Calculated properties

At the rev-vdW-DF2 level, Ta(NtBu)(NEt2)3 adsorbed on bare Mo(110) (molecular adsorption, coverage 0.65 nm⁻²) shows a closest bonding distance of adsorbate Ta to surface Mo of 2.72 Å.